DFT results

crystal & space group & functional & bulk modulus [GPa] \\
\hline
NiSi4Ti & R-3m, No. 166 & PET-OMat-S (machine-learned potential) & 121 \\
ordered GeS0.25Te0.75 & Pm, No. 6 & rVV10 & 33 \\
Ta2AsP & Imm2 & PET-OMat-S (machine-learned potential) & 190 \\
Cd3HgTe6Zn2 & P1, No. 1 & PET-MAD-S 1.6 (machine-learned potential) & 41 \\
S3SeTeZn5 & Imm2, No. 44 & PET-OMat-S (machine-learned potential) & 60 \\
ordered CdSe0.25S0.75 & P-43m, No. 215 & PBE+D3 & 57 \\
CSi2 & Cm, No. 8 & PET-OMAD-S (machine-learned potential) & 143 \\
LiNaNbO6Ta & R3, No. 146 & MACE-MPA-0 (machine-learned potential) & 98 \\
Al2GaInO6 & R3, No. 146 & SevenNet-l3i5 (machine-learned potential) & 193 \\
GeNiPtSi & P4mm, No. 99 & PET-OMat-S (machine-learned potential) & 149 \\
ordered Cs0.25Rb0.75Au & Im-3m, No. 229 & PET-MAD-S 1.6 (machine-learned potential) & 14 \\
ordered Mg0.5Hg0.5O & C2, No. 5 & MACE-MPA-0 (machine-learned potential) & 96 \\
MoSeTe & P63mc & PET-OMAD-S+D3(BJ) (machine-learned potential) & 83 \\
BrKO4 & I4_1/a, No. 88 & SevenNet-l3i5 (machine-learned potential) & 16 \\
Ge3Ni2Pd4 & Amm2, No. 38 & PET-OMat-S (machine-learned potential) & 157 \\
Cs2KRbS6 & Cm & SevenNet-l3i5 (machine-learned potential) & 11 \\